First-principles data

Calculations on Ba2Ir2Zn (R-3m, No. 166) with r2SCAN meta-GGA yield a lowest optical phonon frequency at Γ (imaginary shown as negative) of 21.84 cm-1.
With rVV10, we obtain for WTa2S2Se4 (Cm) a lowest optical phonon frequency at Γ (imaginary shown as negative) of 67.89 cm-1.